{"formula": "rhombohedral MoCo3Si4", "sg": "#146", "case": "Ga_{Si} (next to 6 Co, 1 Mo and 6 Si), 1 in 16", "xc": "HSE", "electronic DOS in a window of about ±0.4 eV centered on the Fermi energy [states/eV per atom]": 0.374}
{"formula": "monoclinic Ti8MnWCo2", "sg": "#12", "xc": "DFT-LDA", "electronic DOS in a window of about ±0.4 eV centered on the Fermi energy [states/eV per atom]": 1.253}
{"formula": "rhombohedral cadmium carbodiimide", "sg": "#166", "case": "(11-20) slab, 8.8 Å film", "xc": "HSE", "calculated lowest direct band-gap energy E_dir [eV]": 3.342}
{"formula": "tetragonal Nb2TiMoC4", "sg": "#119", "case": "(100) slab, 6.6 Å film", "xc": "GGA-PBEsol", "electronic DOS in a window of about ±0.2 eV centered on the Fermi energy [states/eV per atom]": 0.521}
{"formula": "monoclinic Nb2Te3", "sg": "#11", "case": "neutral V_{Nb} (8-fold site), 30-atom cell", "xc": "HSE", "electronic DOS in a window of about ±0.4 eV centered on the Fermi energy [states/eV per atom]": 0.364}
{"formula": "trigonal Ni2CuIn2", "sg": "#164", "case": "Mn_{Cu}, 1 in 6", "xc": "r²SCAN", "energy of substitution [eV]": -0.6}
{"formula": "hexagonal Ti3FePd12", "sg": "#187", "case": "neutral Fe_{Ti} (site 2 of 2), 48-atom cell, from the pure elements", "xc": "GGA-PBEsol", "defect formation enthalpy ΔH_f [eV]": 2.6}
{"formula": "trigonal ScAgSe2", "sg": "#164", "case": "(10-10) slab, 13.4 Å film", "xc": "HSE", "surface formation energy [J/m^2]": 0.5}
{"formula": "orthorhombic NbRuCoAg", "sg": "#47", "xc": "TM", "electronic DOS in a window of about ±0.4 eV centered on the Fermi energy [states/eV per atom]": 0.602, "spin polarization P close to the Fermi level [%]": -36.88, "maximum atom-resolved spin moment [μB]": 1.126}
{"formula": "tetragonal ScPt2Si2", "sg": "#129", "case": "(100) slab, 11.6 Å film", "xc": "PET-OMat-S (machine-learned potential)", "surface formation energy [J/m^2]": 1.3}
{"formula": "cubic MgRhPdGa", "sg": "#216", "xc": "DFT-LDA", "electronic DOS in a window of about ±0.4 eV centered on the Fermi energy [states/eV per atom]": 0.379}
{"formula": "orthorhombic Au6Mg5Cu3", "sg": "#38", "xc": "HSE", "electronic DOS in a window of about ±0.4 eV centered on the Fermi energy [states/eV per atom]": 0.250}
{"formula": "K3Ta2FeO9", "sg": "P-3m1", "case": "neutral Ta vacancy, 30-atom cell, from the pure elements", "xc": "GGA-PBEsol", "remark": "doubtful: the cell isn't fully relaxed", "defect formation enthalpy ΔH_f [eV]": 15.8}
{"formula": "monoclinic CsHgBrI2", "sg": "#11", "xc": "HSE", "calculated lowest direct band-gap energy E_dir [eV]": 3.267}
{"formula": "Ba2SrTeO6", "sg": "R-3", "case": "Na substituting for Ba, 1 in 8", "xc": "HSE", "calculated largest energy gap near the Fermi level [eV]": 4.940, "calculated HOMO-LUMO energy gap ΔE_HL [eV]": 0.000, "net magnetic moment of the simulation cell (spin only) [μB]": 1, "maximum atom-resolved spin moment [μB]": 0.068}
{"formula": "orthorhombic MoRu2Ni", "sg": "#44", "case": "(100) slab, 8.1 Å film", "xc": "HISS+SOC", "remark": "doubtful: it includes the strain energy of another functional's geometry", "surface formation energy [J/m^2]": 2.9}